First-principles data

BaHSBr (space group R3m)
functional: HSE
theoretical direct gap Eg^dir: 5.16 eV

NaMgSb (space group F-43m)
functional: HSE
theoretical direct gap Eg^dir: 1.59 eV

Li2CaTeI2 (space group I4/mmm)
functional: HSE
theoretical direct gap Eg^dir: 3.17 eV

Li₂CN₂ (space group I4/mmm)
functional: r2SCAN+D4
theoretical direct gap Eg^dir: 4.07 eV